Computed values

According to HISS, an O vacancy in amorphous In-Zn oxide (In:Zn = 1:3) (153-atom sample no. 1, Fermi level at the conduction band minimum, against ½O2) (remark: a learned potential made the glass; not checked against measurements) has a lowest formation energy plus long-range migration barrier (charge +2) of 4.18 eV.
At the HSE06 (relaxed in HSE06) level, an O vacancy in amorphous InGaZnO4 of low density (4.75 g/cm³) (mean over samples, Fermi level at the conduction band minimum, against ½O2) (remark: a learned potential made the glass; not checked against measurements) shows a lowest formation energy plus long-range migration barrier (charge +2) of 4.46 eV.
At the HISS level, vacant O site in amorphous In–Zn oxide (In:Zn = 2:1) (168-atom cell, configuration 6, Fermi energy at the conduction band edge, ½O₂ reference) (remark: a learned potential made the glass; not checked against measurements) shows a lowest formation energy plus long-range migration barrier (charge +2) of 3.54 eV.
According to HSE06, an O vacancy in amorphous In-Ga-Zn oxide (In:Ga:Zn = 1:1:4) (156-atom sample no. 1, Fermi level at the conduction band minimum, against ½O2) (remark: a learned potential made the glass; not checked against measurements) has a lowest formation energy plus long-range migration barrier (charge +2) of 3.87 eV.
At the HSE06 level, V_O in a-In-Ga-Zn-O (In:Ga:Zn = 1:2:1) (171-atom cell, configuration 8, Fermi energy at the conduction band edge, ½O₂ reference) (remark: a learned potential made the glass; not checked against measurements; the highest saddle's energy is only estimated; corrected for the glass's own relaxation) shows a lowest formation energy plus long-range migration barrier (charge +2) of 4.02 eV.
According to r2SCAN, vacant O site in amorphous In–Ga oxide (In:Ga = 3:1) (180-atom cell, configuration 2, Fermi energy at the conduction band edge, ½O₂ reference) (remark: a learned potential made the glass; not checked against measurements) has a lowest formation energy plus long-range migration barrier (charge +2) of 2.74 eV.
According to DD-PBE0, a-In-Ga-Zn-O (In:Ga:Zn = 2:1:2) containing an H_i defect (161-atom cell, configuration 2, Fermi energy at the conduction band edge, ½H₂ reference) (remark: a learned potential made the glass; the activation energy is too high, to judge by measurements) has a lowest formation energy plus long-range migration barrier (charge +1) of 0.53 eV.
At the HSE06 level, V_O in a-In-Ga-Zn-O (In:Ga:Zn = 1:4:1) (174-atom cell, configuration 2, Fermi energy at the conduction band edge, ½O₂ reference) (remark: a learned potential made the glass; not checked against measurements) shows a lowest formation energy plus long-range migration barrier (charge +2) of 4.16 eV.
According to HSE06 (relaxed in HSE06), a-In-Ga-Zn-O (In:Ga:Zn = 2:1:1) containing an H_i defect (171-atom cell, configuration 6, Fermi energy at the conduction band edge, ½H₂ reference) (remark: a learned potential made the glass; the activation energy is too high, to judge by measurements) has a lowest formation energy plus long-range migration barrier (charge +1) of 0.16 eV.
According to r2SCAN, interstitial H in amorphous In-Ga-Zn oxide (In:Ga:Zn = 5:1:3) (168-atom sample no. 4, Fermi level at the conduction band minimum, against ½H2) (remark: a learned potential made the glass; the activation energy is too high, to judge by measurements) has a lowest formation energy plus long-range migration barrier (charge +1) of -0.09 eV.
According to r2SCAN, H_i in a-In-Zn-O (In:Zn = 5:1) (174-atom cell, configuration 7, Fermi energy at the conduction band edge, ½H₂ reference) (remark: a learned potential made the glass; the activation energy is too high, to judge by measurements) has a lowest formation energy plus long-range migration barrier (charge +1) of -0.44 eV.
At the DD-PBE0 level, a-In-Ga-Zn-O (In:Ga:Zn = 2:3:1) containing an H_i defect (174-atom cell, configuration 7, Fermi energy at the conduction band edge, ½H₂ reference) (remark: a learned potential made the glass; the activation energy is too high, to judge by measurements) shows a lowest formation energy plus long-range migration barrier (charge +1) of 0.76 eV.
According to HSE06 (relaxed in HSE06), H_i in a-In-Ga-O (In:Ga = 1:5) (180-atom cell, configuration 8, Fermi energy at the conduction band edge, ½H₂ reference) (remark: a learned potential made the glass; the activation energy is too high, to judge by measurements) has a lowest formation energy plus long-range migration barrier (charge +1) of 0.83 eV.
According to r2SCAN, an O vacancy in amorphous In-Ga-Zn oxide (In:Ga:Zn = 1:3:6) (154-atom sample no. 2, Fermi level at the conduction band minimum, against ½O2) (remark: a learned potential made the glass; not checked against measurements; corrected for the glass's own relaxation) has a lowest formation energy plus long-range migration barrier (charge +2) of 3.90 eV.
At the HISS level, vacant O site in amorphous In–Ga oxide (In:Ga = 2:1) (180-atom cell, configuration 5, Fermi energy at the conduction band edge, ½O₂ reference) (remark: a learned potential made the glass; not checked against measurements; corrected for the glass's own relaxation) shows a lowest formation energy plus long-range migration barrier (charge +2) of 3.09 eV.
According to r2SCAN, H_i in a-Ga-Zn-O (Ga:Zn = 1:5) (sample-averaged, Fermi level at the conduction band minimum (n-type limit), ½H₂ reference) (remark: a learned potential made the glass; the activation energy is too high, to judge by measurements) has a lowest formation energy plus long-range migration barrier (charge +1) of 0.18 eV.
According to HSE06 (relaxed in HSE06), a-In-Ga-Zn-O (In:Ga:Zn = 1:1:2) containing an H_i defect (162-atom cell, configuration 2, Fermi energy at the conduction band edge, ½H₂ reference) (remark: a learned potential made the glass; the activation energy is too high, to judge by measurements) has a lowest formation energy plus long-range migration barrier (charge +1) of 0.39 eV.
According to r2SCAN, oxygen vacancy (V_O) in a-In₂O₃ (180-atom cell, configuration 6, Fermi energy at the conduction band edge, ½O₂ reference) (remark: a learned potential made the glass; not checked against measurements; corrected for the glass's own relaxation) has a lowest formation energy plus long-range migration barrier (charge +2) of 2.23 eV.
According to HISS, V_O in a-In-Ga-Zn-O (In:Ga:Zn = 4:2:3) (168-atom cell, configuration 3, Fermi energy at the conduction band edge, ½O₂ reference) (remark: a learned potential made the glass; not checked against measurements; corrected for the glass's own relaxation) has a lowest formation energy plus long-range migration barrier (charge +2) of 4.40 eV.
At the HISS level, H_i in a-Ga-Zn-O (Ga:Zn = 2:1) (168-atom cell, configuration 3, Fermi energy at the conduction band edge, ½H₂ reference) (remark: a learned potential made the glass; the activation energy is too high, to judge by measurements) shows a lowest formation energy plus long-range migration barrier (charge +1) of 1.36 eV.
At the HSE06 (relaxed in HSE06) level, interstitial H in amorphous In-Ga-Zn oxide (In:Ga:Zn = 2:2:1) (168-atom sample no. 8, Fermi level at the conduction band minimum, against ½H2) (remark: a learned potential made the glass; the activation energy is too high, to judge by measurements) shows a lowest formation energy plus long-range migration barrier (charge +1) of 0.41 eV.
According to DD-PBE0, H_i in a-Ga-Zn-O (Ga:Zn = 1:1) (162-atom cell, configuration 8, Fermi energy at the conduction band edge, ½H₂ reference) (remark: a learned potential made the glass; the activation energy is too high, to judge by measurements) has a lowest formation energy plus long-range migration barrier (charge +1) of 1.27 eV.
At the HSE06 (relaxed in HSE06) level, H_i in a-In-Zn-O (In:Zn = 1:1) (sample-averaged, Fermi level at the conduction band minimum (n-type limit), ½H₂ reference) (remark: a learned potential made the glass; the activation energy is too high, to judge by measurements) shows a lowest formation energy plus long-range migration barrier (charge +1) of -0.10 eV.
According to HISS, V_O in a-In-Ga-Zn-O (In:Ga:Zn = 2:1:3) (162-atom cell, configuration 5, Fermi energy at the conduction band edge, ½O₂ reference) (remark: a learned potential made the glass; not checked against measurements) has a lowest formation energy plus long-range migration barrier (charge +2) of 4.04 eV.